SCAN+rVV10 gives WHfSSe2Te in P3m1 a formation energy from the elements of -0.82 eV/atom.
HSE06 predicts that Rb3K2LiAs2 in R-3m has a calculated VBM–CBM gap of 1.10 eV.